At the r²SCAN level, PbZnAg2Te4 (I-42m, #121) (under 1 GPa pressure) shows a wavenumber of the lowest-lying optical phonon at the Brillouin zone centre (negative if imaginary) of 29.44 cm-1. At the GGA-PBEsol level, Al2Co (Cmcm, #63) shows a volume per atom of 12.6 Å³/atom.